We ran r2SCAN+rVV10 on a surface Si atom (bonded to 3 Si, and to Cl of the adsorbate; 1.6 Å below the adsorbate-free surface's top heavy atom) beside reacted HfCl4 (split into Cl3FHf (with F from the slab, on F) and Cl (on Si)) on Si(111) slab with every first-layer Si singly terminated by F (coverage 0.87 per nm²) (remark: an idealized termination; other products may be lower) and found that its minimum bond distance r_min(Si–Si) is 2.33 Å, its upper end of the Si–Si bond-length range is 2.36 Å and its distance from surface Si to the bonded Cl atom of the adsorbate is 2.08 Å.